{"compound": "Hg3Zn3S5Se", "space_group": "P3m1", "method": "MACE-MPA-0+D3(BJ) (machine-learned potential)", "G_H [GPa]": 17.86, "aggregate Young's modulus Y (VRH) [GPa]": 48.81, "C11 [GPa]": 80.64, "C12 [GPa]": 47.86, "C13 [GPa]": 44.49, "C33 [GPa]": 120.1}